Calculations on a neutral Rh vacancy in Rh6SnSb (Fm-3m) (32-atom cell) with HSE06 yield a density of states within about 0.4 eV of the Fermi energy of 0.594 states/eV per atom.
Calculations on intermetallic Hf5Sn4 (P63/mcm) with PBEsol yield a density of states within about 0.4 eV of the Fermi energy of 0.522 states/eV per atom.
With r2SCAN+rVV10, we obtain for a neutral W-on-Te antisite (W(Te)) (site 6 of 7) in V3WSeTe7 (R3m) (36-atom simulation cell) a density of states within about 0.4 eV of the Fermi energy of 0.297 states/eV per atom, a spin polarization P close to the Fermi level of 20.78 %, a total magnetic moment per cell of 7.459 μB and a maximum site-projected spin moment of 1.293 μB.
With r²SCAN, we obtain for CoIrMn2Ti2Ge2 (P-4m2) a density of states within about 0.4 eV of the Fermi energy of 0.212 states/eV per atom.
Calculations on MgCu4P2 (magnesium copper phosphide) (P42/mnm) with r²SCAN yield a density of states within about 0.4 eV of the Fermi energy of 0.142 states/eV per atom.
With r²SCAN, we obtain for intermetallic RuPtAl2 (P4/mmm) a density of states within about 0.4 eV of the Fermi energy of 0.169 states/eV per atom.
With BLYP, we obtain for a neutral Bi interstitial in Cu6BiO8 (Fm-3m) (30-atom cell) a density of states within about 0.4 eV of the Fermi energy of 0.679 states/eV per atom.
Calculations on a neutral Cu vacancy in Co2NiCuAl4 (Amm2) (32-atom cell) with TM yield a density of states within about 0.4 eV of the Fermi energy of 0.490 states/eV per atom.
With vdW-DF3-opt2, we obtain for substitutional S on the B site (S(B)) in BaIrRhB2 (barium iridium rhodium boride) (I-4m2) (1 in every 10 substituted) a density of states within about 0.4 eV of the Fermi energy of 0.322 states/eV per atom.
With HSE06, we obtain for TaW2Mo (P4mm) a density of states within about 0.4 eV of the Fermi energy of 0.356 states/eV per atom.
With r²SCAN, we obtain for substitutional Zn on the Ga site (Zn(Ga)) (5-fold site) in intermetallic CaNiGa6 (P4/mmm) (1 in every 24 substituted) (remark: doubtful: the average over energy may be far from the value at the Fermi level itself, and can even change the other way) a density of states within about 0.4 eV of the Fermi energy of 0.259 states/eV per atom.
Calculations on YIrO5 (yttrium iridium oxide) (C2/c) with LDA yield a density of states within about 0.4 eV of the Fermi energy of 0.626 states/eV per atom.
With r2SCAN+rVV10, we obtain for substitutional C on the N site (C(N)) (next to 2 Fe) in Ca2FeN2 (calcium iron nitride) (C2/m) (1 in every 12 substituted) (remark: not the ground state) a density of states within about 0.4 eV of the Fermi energy of 0.206 states/eV per atom, a spin polarization P close to the Fermi level of -25.47 %, a total magnetic moment per cell of 13.24 μB and a maximum site-projected spin moment of 2.063 μB.
Calculations on a neutral vacancy on the Nb sublattice (v(Nb)) in VTa2NbC4 (vanadium tantalum niobium carbide) (R3m) (32-atom simulation cell) with r2SCAN+SOC yield a density of states within about 0.4 eV of the Fermi energy of 0.335 states/eV per atom.
With PBEsol, we obtain for TaNbVGe2 (Pmc21) a density of states within about 0.4 eV of the Fermi energy of 0.683 states/eV per atom and a mixing enthalpy with respect to P4/mbm TaNb2Ge2 and P4/mbm TaV2Ge2 of 17.55 meV per atom.
Calculations on substitutional H on the N site (H(N)) in Ca4Pd2N (calcium palladium nitride) (I4/mmm) (1 in every 5 substituted) with HSE06 yield a density of states within about 0.4 eV of the Fermi energy of 0.385 states/eV per atom.